Pb$_2$ZrSnO$_6$ (R3m, #160), at a pressure of 7.5 GPa; HSE06@PBE; computed smallest direct gap 4.033 eV
ZrSi$_5$C$_3$Ge$_3$ (Pm, #6); revPBE; volume 16 Å³ per atom
Fe$_9$PtNi$_2$ (P4/mmm, #123); DFT (PBEsol); volume 12 Å³ per atom
VNbO4 (Cmmm); r2SCAN meta-GGA; net magnetic moment 0.3 μB per atom
Mn$_2$TiO$_5$ (Cmcm, #63); PBE+U; largest spin moment on one atom 3.890 μB
Mo$_2$Ni$_3$Ag$_3$ (Pm, #6); PET-OMat-S (machine-learned potential); bulk modulus 138 GPa
LaScNiO$_4$ (I4mm, #107); DFT (PBEsol); net magnetic moment 0.1 μB per atom
V$_2$WNb$_2$C$_5$ (R$\bar{3}$m, #166), +2% biaxial strain parallel to (0001); DFT (PBEsol); volume 10 Å³ per atom